Task: estimate the PET-OMAD-S (machine-learned potential) result for a neutral nitrogen vacancy defect (site 1 of 5) in Ta₅WCN₅ (space group Pm) (24-atom cell, from the pure elements).
Answer: formation energy 3.0 eV

Task: estimate the DFT (PBEsol) result for Zr5MnSb2 (space group I4/mcm) (remark: without LO-TO splitting).
Answer: highest zone-center phonon 252 cm⁻¹